With LDA, we obtain for a (100) film of LaPdGaAl2 (about 9 Å thick ({100} on the underlying tetragonal axes)) a work function of 4.1 eV.